Computed values

hybrid DFT (HSE06) predicts that Ag at the Pd position in L12 PdCu$_{3}$ (substituted fraction x = 1/8) has an average DOS within approximately ±0.4 eV of the Fermi level of 0.214 states/eV per atom.
DFT (r2SCAN) predicts that As at the Se position in BeCu$_{2}$GeSe$_{4}$ (I-42m) (substituted fraction x = 1/16) has an average DOS within approximately ±0.4 eV of the Fermi level of 0.231 states/eV per atom.
hybrid DFT (HSE06) gives CdSn$_{2}$Se$_{3}$ (I4/mmm) an average DOS within approximately ±0.4 eV of the Fermi level of 0.064 states/eV per atom.
r2SCAN+SOC gives TiWMn4 (F-43m) an average DOS within approximately ±0.4 eV of the Fermi level of 1.312 states/eV per atom.
TM gives Ta substituting for Nb (site 1 of 2) in Ti3Nb2W2N7 (P3m1) (16.7% Ta) an average DOS within approximately ±0.4 eV of the Fermi level of 0.363 states/eV per atom.
rVV10 gives In substituting for Cr in L12 CrPt3 (Pm-3m) (1 in 8) an average DOS within approximately ±0.4 eV of the Fermi level of 1.087 states/eV per atom, a DOS spin polarization near E$_{F}$ of 55.62 % and a max. atomic spin moment m$_{s}$ of 2.772 Bohr magnetons.
r2SCAN+D4 gives K at the Ba position (next to 1 Cu and 3 Ga) in Ba$_{8}$CuGa$_{2}$ (C2/m) (with 12.5% potassium) an average DOS within approximately ±0.4 eV of the Fermi level of 0.976 states/eV per atom.
DFT (PBEsol) gives WRuGe$_{2}$ (Fm-3m) an average DOS within approximately ±0.4 eV of the Fermi level of 1.077 states/eV per atom.
DFT (r2SCAN) gives Cl at the O position (site 1 of 2) in Ba$_{2}$SrFeO$_{6}$ (I4/m) (substituted fraction x = 1/24) an average DOS within approximately ±0.4 eV of the Fermi level of 0.303 states/eV per atom, a DOS spin polarization near E$_{F}$ of -84.00 %, a total magnetization of the cell of 15 Bohr magnetons and a max. atomic spin moment m$_{s}$ of 2.458 Bohr magnetons.
r2SCAN+SOC gives Mg$_{7}$In$_{2}$Ga$_{2}$ (C2/m) an average DOS within approximately ±0.4 eV of the Fermi level of 0.334 states/eV per atom.
hybrid DFT (HSE06) predicts that Cd substituting for Mg in MgNbGa2 (P4/mmm) (1 in 8) has an average DOS within approximately ±0.4 eV of the Fermi level of 0.385 states/eV per atom.
DFT (PBEsol) gives a neutral missing Rh atom (14-fold site) in Rh$_{3}$In$_{4}$ (R-3m) (28-site supercell) an average DOS within approximately ±0.4 eV of the Fermi level of 0.482 states/eV per atom.